bilayer of GaSe-type GaInS2 (S-In-Ga-S from the bottom) on GaSe-type GaInS2 (S-Ga-In-S from the bottom) in AbbA BccB stacking, sites lettered from the bottom, anions in capitals / DFT-LDA (remark: not checked against measurements) / interlayer separation measured between the facing planes of atoms: 2.877 angstrom / Δφ (electrostatic potential in vacuum, above minus below): -8.3 mV / rigid-layer shear mode frequency: 15.6 cm⁻¹ / interlayer breathing mode frequency in the rigid-layer approximation: 28.2 cm⁻¹ / average electrostatic potential at the top-layer atoms relative to the bottom-layer atoms: -8.9 mV
HfSSe (S-Hf-Se upward) on HfSe2, AbC AcB stacked heterobilayer, sites lettered from the bottom, anions in capitals, strained to a common lattice / rev-vdW-DF2 (remark: not checked against measurements; sensitive to the choice of valence shells) / interlayer separation measured between the facing planes of atoms: 3.070 angstrom